beta-silicon nitride (space group P6_3/m), silver at an interstitial site (Ag_i), in the lowest form on its migration path | DFT-PBEsol (remark: not checked against measurements) | trace of the relaxation volume tensor for q = +1, E_F at the VBM: 3.7 Å3 | ΔV_rel (q = +1, E_F = E_C): 5.8 Å3
cubic yttria, germanium dopant on an yttrium site (Ge_Y), in its lowest form at each charge | DFT-HSE06 (remark: not checked against measurements) | trace of the relaxation volume tensor for q = +1, E_F at the VBM: -9.9 Å3 | ΔV_rel (q = +1, E_F = E_C): -5.2 Å3 | biaxial strain coefficient of the defect formation energy ((001) plane, tensile positive), lowest value over all orientations, charge state +1, Fermi energy at the valence-band edge: 59 meV/% | upper bound over defect orientations of the formation energy change per unit tensile biaxial strain in the (001) plane, charge +1, Fermi level at VBM: 114 meV/% | rate of change of the formation energy with uniaxial-stress tensile strain along [110], q = +1, Fermi energy at the valence band edge, lowest value over orientations: -6 meV/% | upper limit over orientations of the formation energy vs. tensile strain slope, uniaxial stress along [110], charge +1, Fermi energy at the valence band edge: 53 meV/%
c-silicon, fluorine-antimony pair (F_i–Sb_Si), in its lowest form at each charge | DFT-HSE06 | relaxation volume ΔV_rel of the 0 charge state: 18.8 Å3 | dE_f/dε for biaxial strain in the (001) plane, tension positive, q = 0: -145 meV/% | strain derivative of the defect formation energy for uniaxial stress along [110] (tensile strain positive), charge state 0, minimum over defect orientations: -69 meV/% | rate of change of the formation energy with uniaxial-stress tensile strain along [110], q = 0, highest value over orientations: -66 meV/%
AuAl2 (space group Fm-3m), F trapped at a vacancy of Au, F next to 2 Al | DFT-r2SCAN (remark: rough, from a coarse k-mesh) | relaxation volume ΔV_rel: -0.3 Å3